Computed values

InGaZnO4 (amorphous, quench rate = 3 K/ps), O atom (bonded to 1 In, 1 Ga and 1 Zn; to 1 In and 1 Ga without the defect; 3.05 Å from the defect) at an O vacancy (charge 0; the missing O was bonded to 2 In, 1 Ga and 1 Zn; nearest metals Ga at 1.5 Å, Zn at 1.8 Å, In at 2.0 Å, In at 2.5 Å and Zn at 3.3 Å) / HSE06 on r2SCAN geometries (remark: such values missed their lab check; a learned potential made the glass) / C_Q(¹⁷O) 3.80 MHz